amorphous Al2O3 bearing 7.2 fluorine atoms per square nanometer, Si atom (bonded to 2 H and 2 Cl) of intact adsorbed SiH2Cl2, coverage 0.90 × 10¹⁴ cm⁻²
functional: PBEsol ΔSCF on r2SCAN+rVV10 geometries
remark: not checked against measurements; one small patch, and a learned potential made the glass; the surface is metastable, as it has a lower form
Si 2p3/2 XPS chemical shift vs. Si bonded to 2 H and 2 Cl in SiH2Cl2 vapor: 0.01 eV

Au ad-cluster of 5 atoms on Cu(100), before reaction with the surface
functional: r2SCAN+rVV10
remark: this method missed its lab check; a larger cell may hold a lower, longer shape
energy of the heaped or upright form less the flat-lying form: 1.04 eV

tBuNH2 adsorbed on hydroxylated anatase TiO2(001), with 4.7 terminal OH per nm², adsorbed without dissociation, 0.78/nm²
functional: r2SCAN+rVV10
remark: not checked against measurements; the real surface's reconstruction is left out; at best metastable, as a reacted form is lower in r2SCAN+rVV10
electronic adsorption energy ΔE_ads, exothermic negative: -1.18 eV

adlayer of dmbd on Al-terminated RuAl(100), 1.07 nm² cell, dmbd: 2,3-dimethylbutadiene
functional: optB88-vdW//rev-vdW-DF2
remark: not checked against measurements; a forced packing, past saturation
mean energy of adsorption per adsorbed species at 3.7 nm⁻² (more negative = stronger binding, zero = unbound): -1.11 eV
mean energy of adsorption per adsorbed species at 4.7 nm⁻² (more negative = stronger binding, zero = unbound): -0.62 eV

wurtzite ZnO co-doped with Li (8.33% of cation sites) and B (8.33% of cation sites), fully relaxed Zn40Li4B4O48 supercell, one special quasi-random structure
functional: r²SCAN
remark: not checked against measurements
unit-cell dimension a: 3.203 Å
unit-cell parameter c: 5.105 Å

gaseous TiF2(NMe2)2, name: bis(dimethylamido)difluorotitanium
functional: ωB97X-D3(BJ)
r(Ti-F) (center to ligand): 1.793 Å
shortest central atom–ligand distance d(Ti–N): 1.851 Å
longest center-to-ligand Ti–N distance: 1.860 Å
F–Ti–F angle: 113 °
narrowest F–Ti–N angle: 109 °
maximum bond angle θ(F-Ti-N): 111 °

single Cu adatom on one layer of pseudomorphic Ru on Mo(110)
functional: transition-state theory on PBEsol with r2SCAN+rVV10's prefactor
remark: not checked against measurements; the added element's arrangement is assumed; the prefactor is assumed, and may be tenfold off
rate constant kex(25 °C) per path for exchange with a surface atom: 0.00098 s⁻¹
rate constant kex(100 °C) per path for exchange with a surface atom: 1.3 s⁻¹
rate constant kex(250 °C) per path for exchange with a surface atom: 5000 s⁻¹
rate constant kex(400 °C) per path for exchange with a surface atom: 480000 s⁻¹

gaseous AlF3(thf), name: trifluoro(tetrahydrofuran)aluminium
functional: ωB97X-D3(BJ)
r(Al-F) (center to ligand): 1.661 Å
d(Al–O): 1.883 Å
smallest ∠(F–Al–F): 115 °
max. bond angle F-Al-F: 119 °
narrowest F–Al–O angle: 100 °
maximum bond angle θ(F-Al-O): 102 °

hydroxylated monoclinic HfO2(-111), with 2.3 terminal OH and 2.3 bridging OH per nm², band of the bend of OH bonded to two Hf (the lower in wavenumber of 2 such; 2 modes per cell) at the reacting site before the step O-H* + WF6 → O-WF5* + HF, 1.3 nm² cell
functional: PBEsol
remark: not checked against measurements
IR intensity per cell with the field normal to the surface: 44 km/mol

Cl substituting for W at the (112)[1-10] symmetric tilt grain boundary in C11b WSi2, one solute atom per 0.82 nm²
functional: RPBE
remark: not checked against measurements
ΔW_sep per solute atom (Rice-Wang), solute at the most stable site of either fracture surface, negative for embrittlement: -4.42 eV

cluster of 6 Ag atoms on the clean W termination of WC(0001), before reaction with the surface
functional: PBEsol
remark: the same calculation in r2SCAN+rVV10 missed its lab check; a larger cell may hold a lower, longer shape
energy of the heaped or upright form less the flat-lying form: 0.61 eV

CaCdGe (space group P-62m), r²SCAN geometry
functional: r²SCAN
remark: its Fermi surface is small, so slight doping could change this greatly
Sharvin conductance per unit area through the (0001) plane: 0.0297 ×10¹⁵ S/m²
Sharvin conductance per unit area through the (10-10) plane: 0.0233 ×10¹⁵ S/m²
Sharvin conductance per unit area through the (11-20) plane: 0.0232 ×10¹⁵ S/m²
Sharvin conductance per unit area through the (10-11) plane: 0.0285 ×10¹⁵ S/m²

electron-induced dipolar dissociation of gaseous SnF2(NH2) into F⁻ and SnF(NH2)⁺
functional: CCSD(T)//ωB97X-D3(BJ)
remark: not checked against measurements
reaction threshold energy from thermochemistry at 0 K: 8.68 eV

gas-phase dissociative electron attachment e⁻ + PtMe(cod) → Pt(cod) + CH3⁻, cod: 1,5-cyclooctadiene
functional: r2SCAN-D4//ωB97X-D3(BJ)
remark: not checked against measurements
reaction threshold energy from thermochemistry at 0 K: 2.87 eV

the gas-phase dissociation Re(NMe2) → Re + NMe2
functional: ωB97M-V//ωB97X-D3(BJ)
remark: not checked against measurements
bond dissociation energy at 0 K: 2.17 eV

Si2ON2 (space group Cmc2_1), Ag interstitial
functional: DD-RSH-CAM
remark: a lower state may be missing; the carriers may be the host's own; a further charge may be stable; this method missed its lab check
q_max (stable charge states): 1 e
lowest stable charge state q: -1 e

hydrogenated amorphous silicon carbonitride (a-SiCN:H, 39 at.% H, Si36N22C28H54 cell), reaction Si-N + H2S → Si-SH + H-N of one molecule with one Si-N bond, single site chosen for a low-energy product: bond length 1.79 Å, Si under attack bound to 4 N, departing N bound to 3 Si with angles of 112° and 127° to that bond
functional: rev-vdW-DF2 on r2SCAN+rVV10 geometries
remark: the same calculation in r2SCAN+rVV10 missed its lab check on reaction energies; the glass is a bond-switching model
reaction energy ΔE referenced to the isolated molecule and the bare glass, negative if favorable: -1.05 eV

an O dangling bond (backed by one Si) near the interface of SiO2 on Si(001), 3.8 Å into the amorphous SiO2 from interface 1, total charge 0, reaction: O-H + H′2 → O-H′ + HH′
functional: HSE06 + transition-state theory with a kT/h prefactor
remark: one path at one site in one model; the reactants have a lower arrangement; this method missed its lab check
log10 kf (kf in s⁻¹, ZPE-corrected) at 125 °C: -21.7
log10 kf (kf in s⁻¹, ZPE-corrected) at 400 °C: -7.3

thermal ALD of CuAl2 on Al-terminated θ-CuAl2(001) from Cu(dmap)2, then AlH(CH3)2, doses: 10 Pa for 2 s then 100 Pa for 10 s, with 5 s purges, dmap: 1-dimethylamino-2-propoxide
functional: a mean-field microkinetic model on optB88-vdW//rev-vdW-DF2 (worse than guessing on published processes)
remark: this model missed its lab check; the precursor already loosens a ligand as it lands; the model has no sink for the precursor's carbon, so any that stays limits growth; saturation is unsure, as dense layers rebuild the surface; the cycles deposit an excess of the co-reactant's metal, with solid Al2O3 favoured; the co-reactant alone keeps depositing its own metal; may be a numerical spike
net Al growth per cycle at 400 °C: 20000 atoms/nm²
net Cu growth per cycle at 400 °C: 0.022 atoms/nm²

methylated amorphous SiO2 (a model of SiOCH), with 2.8 Si-CH3 and 1.4 OH per nm², tetraisopropoxohafnium adsorbed, 1.45 nm² cell
functional: transition-state theory on rev-vdW-DF2//r2SCAN+rVV10
remark: not checked against measurements; one patch of a glass that a learned potential made; the slab may have a lower form
Arrhenius Ea for molecular desorption at 250 °C: 1.06 eV
base-10 logarithm of the rate constant for desorption of the intact molecule in s⁻¹ at 150 °C: 9.4
base-10 logarithm of the rate constant for desorption of the intact molecule in s⁻¹ at 250 °C: 11.8

reaction of HF with SiH2(OSiH3)2 in water to give SiH2F(OSiH3) and SiH3(OH), solutes in molecular (undissociated) form, 1 M in pure water, implicit solvation only
functional: ωB97M-V/C-PCM//B3LYP-D4
remark: checked against only a few measurements
ΔG at 25 °C: -24.3 kJ mol⁻¹

O at an interstitial site in amorphous In-Ga oxide (In:Ga = 3:1 at. ratio), site with a peroxide local minimum at q = 0, O–cation distances 2.20 Å (In) and 2.24 Å (In) at one end, 1.89 Å (Ga) and 2.14 Å (In) at the other, EF = E_VBM + Eg, w.r.t. ½O2
functional: r²SCAN
remark: a learned potential made the glass; not checked against measurements, and a related check on crystals missed; one site in one model
defect formation energy, q = 0: 0.61 eV
defect formation energy, q = -2: -0.23 eV

YNiAl4 (space group Cmcm), r2SCAN structure, axes a < c < b
functional: PBEsol
ρ₀λ product along a (constant mean free path approximation): 12.3 ×10⁻¹⁶ Ω m²
(ρ₀λ)_b, constant mean free path: 32.4 ×10⁻¹⁶ Ω m²
c-axis ρ₀λ figure of merit in the constant-mean-free-path approximation: 15.0 ×10⁻¹⁶ Ω m²
ρ·λ (constant-MFP model, with ρ taken as 3/Tr σ): 16.8 ×10⁻¹⁶ Ω m²

Ge:P (Fd-3m, [P] = 6.8×10²⁰ cm⁻³, 1.56% of Ge sites), regularly spaced neutral dopants, constrained to the pristine r2SCAN cell, no SO coupling, CBM assigned to the L point
functional: r²SCAN
remark: the same calculation in HSE06 missed its lab check; the sampled k-points may miss some valleys
EF relative to the VB edge: 0.803 eV
increase in the optical gap ΔEg,opt: 0.449 eV
optical effective mass of the conduction electrons: 0.175 m_e
intraband plasma frequency: 2.32 eV